According to r2SCAN+rVV10, NbMo$_{3}$S$_{4}$Se$_{4}$ (#187) has an electronic density of states near the Fermi level (within about 0.4 eV) of 0.207 states/eV per atom. At the PBEsol level, MgLaZn$_{2}$In(100) surface (#119) (slab thickness = 4.4 Å) shows a workfunction of 3.8 eV. At the WC level, a bismuth dopant on an arsenic site in zincblende aluminium arsenide (1 out of 27) (remark: doubtful: it includes the strain energy of another functional's geometry) shows a ΔE$_{sub}$ of 1.5 eV. At the PBEsol+DMFT level, MgFeRh4Al2 (P4/mmm) shows a highest long-lived on-site d-electron moment in the paramagnetic (PM) phase of 2.982 μ_B and a largest instantaneous d-electron local moment of 3.117 μ_B. According to PBEsol, a (111) film of K$_{2}$TcCl$_{6}$ (potassium hexachlorotechnetate(IV)) (about 11 Å thick, with cesium in place of the outermost potassium) has a workfunction of 4.8 eV. At the WC level, a (110) film of ZrO$_{2}$ (zirconium oxide) (about 7 Å thick, with tungsten in place of the outermost zirconium) shows a calculated energy band gap of 0.3 eV. According to PBEsol, a phosphorus dopant on a carbon site (site 4 of 5) in Ti$_{3}$VWC$_{5}$ (#160) (1 out of 20) has an electronic density of states near the Fermi level (within about 0.4 eV) of 0.308 states/eV per atom. According to vdW-DF3-opt2, a neutral Nb vacancy in ZrNbGa (P4/nmm) (24-atom cell, from the pure elements) (remark: doubtful: it includes the strain energy of another functional's geometry) has an E$_{form}$ of 2.5 eV. At the MACE-MPA-0 (machine-learned potential) level, WNi$_{2}$(10-10) surface (#191) (slab thickness = 7.0 Å) shows a surface energy of 2.7 J/m^2. At the SevenNet-0+D3(BJ) (machine-learned potential) level, TaWReS$_{6}$ (#8) shows a lowest zone-centre optic mode frequency (negative when imaginary) of 51.07 cm⁻¹. At the HSE06 level, a neutral fluorine monovacancy in AcCN$_{2}$F (#11) (40-site supercell) shows a calculated widest DOS gap near the Fermi level E$_{F}$ of 3.106 eV, a calculated HOMO-LUMO energy gap ΔE$_{HL}$ of 1.373 eV, a net magnetic moment of the simulation cell (spin only) of 1 μ_B and a largest local spin magnetic moment μ$_{spin}$ of 0.048 μ_B. At the HSE06 level, an indium dopant on a tin site in cubic inverse perovskite Ba$_{3}$SnN (1 out of 8) shows a ΔE$_{sub}$ of 0.6 eV. According to r2SCAN+SOC, MgHfZn2 (Fm-3m) has a mean atomic volume of 17 Å³ per atom. At the r2SCAN+SOC level, a lead dopant on a strontium site (site 3 of 3) in Sr$_{7}$Bi$_{3}$O$_{2}$ (#139) (1 out of 14) shows an electronic density of states near the Fermi level (within about 0.4 eV) of 0.193 states/eV per atom. At the HISS level, MgTi$_{5}$(11-20) surface (#187) (slab thickness = 7.3 Å) shows an electronic density of states near the Fermi level (within about 0.2 eV) of 0.566 states/eV per atom. According to r2SCAN, Ge$_{5}$Si$_{4}$C (#160) has a ΔE$_{f}$ of 0.3 eV/atom.